Computed values

formula & case & theory & remark & result \\
\hline
bare a-HfO$_{2}$ & reaction Ru(tmm)(CO)3 → RuC7H6O3* (in which its C bonds to the surface's O; Ru(tmm)(CO)3 = tricarbonyl(trimethylenemethane)ruthenium), 1.19 nm² supercell & r²SCAN+rVV10 & this method missed its lab check on barriers; one patch of a glass that a learned potential made; the adsorbed molecule has a nearly broken bond & E$_{a}$ from the adsorbed state 0.32 eV \\
dried a-SiO$_{2}$ with strained, exposed Si sites and 1.4 free OH/nm² & reaction Ru(tmm)(CO)3 → Ru(tmm)(CO)2* + CO (Ru(tmm)(CO)3 = tricarbonyl(trimethylenemethane)ruthenium) at a full inhibitor layer of (dimethylamino)trimethylsilane (bound by SiMe3(NMe2) → SiC3H9* + C2H6N*; 0.7 per nm²), supercell area 1.45 nm², p$_{gas}$ = 10 Pa & transition-state theory on ωB97M-V//r²SCAN+rVV10 & not checked against measurements; one patch of a glass that a learned potential made; the slab has a lower form; with estimated vibrations & base-10 logarithm of the per-site net rate in s⁻¹ at 150 °C, assuming no competing reactions -9.7; base-10 logarithm of the per-site net rate in s⁻¹ at 250 °C, assuming no competing reactions -8.1; base-10 logarithm of the per-site net rate in s⁻¹ at 350 °C, assuming no competing reactions -6.9 \\